Calculated properties

Calculations on $\mathrm{Cd_{In}}$ in ordered In$_{0.5}$Ga$_{0.5}$F$_3$ (space group R$\bar{3}$) (1 in every 4 substituted) with r2SCAN yield a mean distance from the doped site to its 6 nearest neighbours of 2.146 Å.
With r2SCAN, we obtain for $\mathrm{Al_{Ga}}$ in H$_3$GaNF$_3$ (space group C2) (1 in every 6 substituted) a mean distance from the doped site to its 6 nearest neighbours of 1.854 Å.
Calculations on $\mathrm{Bi_{Sn}}$ (site 2 of 2) in MgSn$_4$Se$_5$ (space group C2/m) (1 in every 12 substituted) with r2SCAN (remark: doubtful: a reported test of magnetic order or of stability may not show what is said of it) yield a mean distance from the doped site to its 6 nearest neighbours of 2.990 Å.
Calculations on $\mathrm{F_{N}}$ in NbMoN$_2$ (space group P6$_3$/mmc) (6.25% F doping) with r2SCAN (remark: doubtful: the cells may differ in a second way, such as a distortion that only some of them made, so their differences needn't come from the stated change) yield a mean distance from the doped site to its 6 nearest neighbours of 2.340 Å.
With r2SCAN, we obtain for Al substituting for Sn in a sheet of WSnS4 (1 in 6) (remark: doubtful: the result may have an error that comes from the set-up or the analysis) a mean distance from the doped site to its 6 nearest neighbours of 2.483 Å.
With r2SCAN, we obtain for $\mathrm{Cd_{Ga}}$ in Rb$_3$GaF$_6$ (space group P$\bar{1}$) (1 in every 4 substituted) a mean distance from the doped site to its 6 nearest neighbours of 2.137 Å and a change in volume per atom of 1.072 %.
With r2SCAN, we obtain for Bi substituting for Zr in FeZrF6 (space group Fm-3m) (1 in 4) a mean distance from the doped site to its 6 nearest neighbours of 2.258 Å.
Calculations on Ga substituting for Cd in Pb3CdSeTe3 (space group Pmmm) (1 in 4) with r2SCAN (remark: doubtful: the k-mesh, or the interpolation on it, may be too coarse) yield a mean distance from the doped site to its 6 nearest neighbours of 3.129 Å.
Calculations on $\mathrm{Pb_{Li}}$ (site 1 of 3) in Li$_5$ReO$_6$ (space group C2/m) (1 in every 20 substituted) with r2SCAN (remark: doubtful) yield a mean distance from the doped site to its 6 nearest neighbours of 2.326 Å.
Calculations on an Al_Pb center (next to 2 S and 4 Te) in Pb6 S1 Se1 Te4 (space group P1, No. 1) (1/18 substitution) with r2SCAN (remark: doubtful: a label or description may not fit the structure that was computed) yield a mean distance from the doped site to its 6 nearest neighbours of 2.920 Å.
Calculations on $\mathrm{Sn_{Fe}}$ in Rh2O3(II)-type iron sesquioxide (space group Pbcn) (1 in every 16 substituted) with r2SCAN (remark: doubtful: the result may have an error that comes from the set-up or the analysis) yield a mean distance from the doped site to its 6 nearest neighbours of 2.087 Å.
With r2SCAN, we obtain for Zn substituting for Tl (6-fold site) in Cs2Tl3Br5 (space group C2/m) (1 in 9) a mean distance from the doped site to its 6 nearest neighbours of 3.007 Å and a change in volume per atom of -1.607 %.